Simulation summary

Formula; Space group; Case; Functional; Remark; Density of states N(E) averaged over approximately E_F ± 0.2 eV [states/eV per atom]
Ni2CuAl2 (11-20) surface; P3m1, trigonal; t_film = 4.0 Å; r2SCAN+rVV10; doubtful; 0.588